Computed values

a-InGaZnO₄ model prepared by cooling at 270 K/ps, H atom (neighbours Zn at 1.74 Å (which has 3 O), In at 1.91 Å (5 O); nearest O at 2.85 and 2.86 Å) at an O vacancy holding one H (charge 0; as H on metal; the missing O was bonded to 2 In and 2 Zn; nearest metals Zn at 1.9 Å, In at 2.0 Å, In at 2.5 Å, Zn at 2.8 Å and In at 3.5 Å); LAK on r2SCAN geometries (remark: not checked against measurements; a learned potential made the glass; this form is never the stable one in HSE06); Fermi contact term of the ¹H hyperfine interaction 25.3 MHz; principal value of A(¹H) with the smallest magnitude 23.3 MHz; middle eigenvalue of the ¹H hyperfine matrix (ordered by magnitude) 23.7 MHz; A_max(¹H) (hyperfine principal value of largest magnitude) 28.8 MHz